Simulation summary

When La on Hf's site next to Mg on Hf's site in HfO2 (Pca21) (in its lowest form at each charge) is calculated with HSE06 (remark: the supercell may bias an open shell's anisotropy; not checked against measurements), the lowest principal value of the elastic dipole (positive if it expands the crystal) (charge 0) is 5.0 eV, the middle principal value of the elastic dipole (positive if it expands the crystal) (charge 0) is 21.8 eV and the highest principal value of the elastic dipole (positive if it expands the crystal) (charge 0) is 29.4 eV.
We ran PBEsol on diffusion of the pair of substitutional S and a vacancy on Si sites along the coincidence interface of tetragonal WSi2(110) with N-terminated TiN(111) (4:9 surface unit cells, twist angle 0.2°, in-plane strain in TiN of 1.2% and 0.4%) (remark: the same calculation in r2SCAN missed its lab check; an idealized interface) and found that its segregation energy from the same defect in bulk WSi2 (negative if bound) is -1.57 eV.
We ran HSE06 ΔSCF on r2SCAN+rVV10 geometries on a C atom (bonded to H, 2 C and Hf; one of 2 alike) of intact adsorbed HfCp(NMe2)3 on hydroxylated monoclinic ZrO₂(-111) surface (4.5 bridging OH/nm²) (at a coverage of 0.75/nm²) (remark: its lab check passed, but had no case like this; partly dissociated, with a bond stretched by over 18%; at best metastable, as a reacted form is lower; a bond of the surface opens) and found that its core-level C 1s binding energy (from the vacuum level of the adsorbate-free surface, calibrated to one measured line) is 288.35 eV.
We ran r²SCAN on a missing N atom with added S near the SiO₂/Si₃N₄ interface (1.1 Å into the a-SiO₂ from interface 1) (remark: one site in one model; a metastable level in HSE06; the same calculation in HSE06 missed its lab check) and found that its transition level above valence band of amorphous Si3N4 (+1/0) is 1.99 eV and its transition level above valence band of amorphous Si3N4 (0/-1) is 2.01 eV.
When perovskite KTaO3 with 1 Na for K in 8 formula units (stress-free) is calculated with PBEsol (remark: not checked against measurements), the energy relative to 0.875 perovskite KTaO3 + 0.125 perovskite NaTaO3 is 12.1 meV per formula unit.
When hydrolytic cleavage of the silicon–carbon bond of the low-k organosilicate model compound Si(OH)₃-CH₃ by H₃O⁺ in aqueous acid (1 further explicit water, etchant at 1 mol/L, dissociative path) is calculated with DLPNO-CCSD(T)/CBS//B3LYP-D4 plus ωB97M-V/SMD solvation (remark: this method missed its lab check; the change with temperature is unreliable; with so few waters the barrier may be far off), the log10 of the Eyring rate per bond in s⁻¹ (80 °C, 1 mol/L of etchant) is -12.7 and the log10 of the Eyring rate per bond in s⁻¹ (160 °C, 1 mol/L of etchant) is -9.3.
We ran rev-vdW-DF2 on a bilayer of BiTeBr (Br-Bi-Te from the bottom) on BiTeBr (Te-Bi-Br from the bottom) in AbC AbC stacking (site order: bottom to top, uppercase = anion) (remark: not checked against measurements; sensitive to the choice of valence shells) and found that its interlayer spacing between the facing atomic planes is 2.928 Å.
When the reaction Rh(hfac)(CO)2* → Rh(CF3C(O)CC(CF3)O)(CO)2* + H* on Rh(111) precovered with 7.6 H per nm² (1.57 nm² cell, hfac: hexafluoroacetylacetonate) is calculated with harmonic transition-state theory on optB88-vdW//rev-vdW-DF2 (remark: the same calculation in rev-vdW-DF2 missed its lab check on clean surfaces' barriers; may be too fast, as any rise to the separated fragments isn't counted), the log10 of the forward rate constant in s⁻¹ (200 °C) is -0.8, the log10 of the forward rate constant in s⁻¹ (300 °C) is 1.7, the log10 of the forward rate constant in s⁻¹ (400 °C) is 3.5 and the log10 of the reaction probability per collision from the gas (300 °C, if the layer doesn't block it) is 0.0.
When the aqueous conversion of [WO2(C2H3O2)2(OH)(H2O)]⁻ (distorted octahedral, singlet, ligand bound by 2 carboxyl O) to [WO2(C2H3O2)2(OH)]⁻ (octahedral, singlet, ligand bound by 3 carboxyl O) (balanced by liquid water; ligand, in any protonation state: acetate) is calculated with r2SCAN-D4/SMD//B3LYP-D4 with no outer waters (remark: not checked against measurements), the standard Gibbs energy change at 25 °C is -14.2 kJ/mol.
We ran r2SCAN on HSE06 geometries on a pair made of a Cl atom occupying a C lattice site and a P atom occupying a C lattice site (Cl_C–P_C) in 4H-carborundum (4H polytype, charge -1, spin 1/2, on the hexagonal site of C and the quasi-cubic site of C, about C1 symmetry, nucleus: P with 4 Si at 2.10 to 2.15 Å, part of the defect, 4.85 Å from the atom with the most spin) (remark: probably depends on the cell's size) and found that its net spin on the atom (in its Voronoi cell) is 0.000 electrons.
When an O atom (bonded to 3 Si at 1.73 to 1.84 Å; 4.6 Å from the defect's centre; 0.7 Å into the amorphous Si4O5N2 from the interface) at an O vacancy (charge +1; spin moment 1 μB; 4.7 Å into the amorphous Si4O5N2 from the interface) in a stack of Si4O5N2 on Si(001) is calculated with PBEsol ΔSCF on HSE06 geometries (remark: atoms' shifts narrowly missed their lab check; one small model of the interface; atoms move off their sites; a bond of the stack has broken), the initial-state part of the O 1s shift (relative to the mean line inside the amorphous Si4O5N2 without the defect) is 2.32 eV and the final-state (screening) part of the O 1s shift (relative to the mean line inside the amorphous Si4O5N2 without the defect) is -0.88 eV.
When SiH2Cl2 adsorbed on Ni/Si-terminated NiSi(111) precovered with 6.9 Cl per nm² (1.16 nm² cell) is calculated with rev-vdW-DF2 (remark: this method missed its lab check on clean surfaces), the adsorption energy (negative if bound) is -0.37 eV and the change in adsorption energy from the clean surface (positive if weaker) is 0.03 eV.
When the aqueous cleavage of the Ti-N bond of Ti(NH2)3-NHTi(NH2)3 (a cluster model of a nitrogen-rich nitride of Ti) by HF with H3O⁺ (reactants plus 3 explicit H2O, preformed etchant complex conc. 1 M, incoming group attaches to the metal first) is calculated with ωB97M-V/SMD//B3LYP-D4 (remark: this method missed its lab check; includes the metal's uptake of water; the metal may hold too few waters; forms with a further bridge, which can be much lower, were left out), the electronic energy of the intermediate relative to the separated reactants (with the bond whole and a new group other than water on the metal) is -699.2 kJ/mol and the electronic energy of the second transition state relative to the separated reactants (Ti-N breaks) is -649.2 kJ/mol.
We ran RPBE//r2SCAN+rVV10 on the etch step (*Ge)2(*GeH)Ge(SH) + HF(g) + HF(g) → (*Ge)2GeF(SH) + *GeH2 + HF(g) (HF breaking the Ge-Ge dimer bond, with a second HF as the proton's relay) on Ge(100)-(2×1) with one SH and one H on each dimer, all SH on the same side of the dimer row (site Ge, bonds at the start: S 2.26 Å, Ge 2.45 Å, Ge 2.46 Å, Ge 2.50 Å, 1.28 nm² cell) (remark: not checked against measurements) and found that its co-adsorption energy of both molecules before reaction (negative if bound) is -0.23 eV, its reaction energy (from the separated reactants to the separated products) is 0.22 eV, its reaction energy (from the separated reactants to the adsorbed products, before desorption) is 0.07 eV and its desorption energy of the gaseous product is 0.14 eV.
We ran HSE06 on r2SCAN geometries on a Ga atom (bonded to 6 O; to 5 O without the defect; 2.62 Å from the defect) at an O vacancy holding two H (charge +2; as one H on metal and a hydroxyl; the missing O was bonded to 1 In and 2 Ga; nearest metals Ga at 1.8 Å, Ga at 1.9 Å, In at 2.5 Å, Ga at 3.2 Å and Ga at 3.6 Å) in a-InGaO (In:Ga = 1:5) (remark: such values missed their lab check; a learned potential made the glass) and found that its quadrupole coupling C_Q of ⁷¹Ga is 14.8 MHz.
We ran rev-vdW-DF2 on an ordered monolayer of the phosphonic acid C8H19O3P (R-PO(OH)2 → RPO3H* + ½ H2, R = octyl) on bare WC(0001), ending in W (3.9 × 10¹⁴ molecules/cm², 2 per cell) (remark: this kind of calculation missed its lab check) and found that its monolayer thickness (from the uncoated surface's top atom to the molecules', not counting H) is 10.6 Å.
When the solution-phase process Si(OH)(CH₃)₂(OSi(OH)₃) + H₂O₂ → Si(OH)(CH₃)₂(OOH) + Si(OH)₄ (solvent: water) (undissociated solutes at 1 mol L⁻¹ in pure water, no explicit solvent molecules) is calculated with ωB97M-V/SMD//B3LYP-D4 (remark: checked against only a few measurements), the Gibbs energy of reaction at 25 °C is 19.2 kJ/mol and the electronic energy of reaction is 27.1 kJ/mol.
We ran HISS on a pair made of a C atom occupying an O lattice site and interstitial Cu (C_O–Cuᵢ) in α-quartz silicon(IV) oxide (M_tot = 1 μ_B at q = +2, M_tot = 2 μ_B at q = +1) (remark: may be a broken-symmetry spin state; the spin is unsure; one vibration describes it poorly; such barriers missed their lab check, and real ones can be far lower) and found that its classical capture barrier from the configuration-coordinate curves (hole capture at charge +1) is 0.04 eV and its Marcus capture barrier (hole capture at charge +1) is 0.03 eV.
We ran r2SCAN+rVV10 on O-covered buckled-dimer Si₀.₅Ge₀.₅(100)-p(2×2) (6.5 O per nm², starting from the bare surface) (1.23 nm^2 surface supercell) (remark: a rebuilt layer, which a real surface needn't reach; from a provisional projection; one random arrangement of the alloy) and found that its mean ICOHP of the intact back bonds to Ge, Si before the modification (surface Si bonded to 1 O of the added atoms) is -5.36 eV and its mean ICOHP of the intact back bonds to Ge, Si after the modification (surface Si bonded to 1 O of the added atoms) is -5.05 eV.
We ran PBEsol on a lone H ad-atom on Ir(110) and found that its distance to the nearest Ir atom (at its lowest site) is 1.78 Å, its height above the clean surface's outermost atom (at its lowest site) is 1.16 Å, its Bader charge (at its lowest site) is -0.11 e and its magnitude of its Hirshfeld spin moment (at its lowest site) is 0.00 μB.
We ran LDA on PBEsol geometries on amorphous Ti30Al45N25 (melt-quenched) (remark: its elements have begun to separate, so it may depend on the cell's size; a learned potential made the glass) and found that its density of states at the Fermi level is 0.49 states/(eV atom).
When one Sb atom incorporated in the a-SiC:H network with 42% H (charge state -1, averaged over the lowest-energy site in each cell) is calculated with r²SCAN (remark: the glass is a bond-switching model), the net spin moment is 0.0 μB.
We ran RPBE on r2SCAN+rVV10 geometries on an orthorhombic (Pca2_1) Hf₀.₅Zr₀.₅O₂(001) ferroelectric capacitor with Ti-terminated TiN(111) electrodes at zero bias (8 cation planes thick, ordered alloy, rock-salt TiN strained to fit the film, single domain, polarization counted from cubic fluorite, with Sn in place of all the outermost cations at its top interface, polarized away from the top interface) (remark: not checked against measurements; an interface reacted; the film became distorted at an interface; the reference film became distorted at an interface) and found that its shift of the top interface's electron barrier from the stoichiometric interface's is 1.57 eV.
We ran rev-vdW-DF2 on cyclo[C(CH₂CH₃)CH₂CH₂CH₂CH]* → cyclo[C(CH₂CH₃)CH₂CH₂CHCH]* + H* on Al/Ru-terminated RuAl(110) (remark: this method missed its lab check) and found that its activation barrier from the adsorbed reactant is 0.33 eV and its energy of the transition state relative to the gas-phase reactant is -1.11 eV.